{"formula": "clean Mo(110) surface", "case": "surface Mo atom (bonded to H and 10 Mo, and to C of the adsorbate; level with the adsorbate-free surface's top heavy atom; one of 2 alike) beside intact adsorbed RuCp2, adsorbate coverage of 0.89 per nm²", "xc": "r2SCAN on r2SCAN+rVV10 geometries", "remark": "partly dissociated, with a bond stretched by over 18%", "Bader atomic charge q(Mo) in the electronic ground state [e]": 0.13, "Bader atomic charge q(Mo) in the core-hole final state, hole charge counted [e]": -0.32}